Computed values

- the reaction CH3C(CH)(CH2)NH2* → CH3C(C)(CH2)NH2* + H* on Mo/N-terminated β-Mo2N(001): harmonic transition-state theory on RPBE//rev-vdW-DF2 log10 kf(200 °C) in s⁻¹ 10.6, log10 kf(300 °C) in s⁻¹ 11.1, log10 kf(400 °C) in s⁻¹ 11.4, log10 of the site-normalized backward rate constant in s⁻¹ at unit coverages, 300 °C 7.9